Calculated properties

Q: What does MACE-MPA-0 (machine-learned potential) give for Zr5Se4 (I4/m, tetragonal)?
A: The formation energy is -1.17 eV per atom.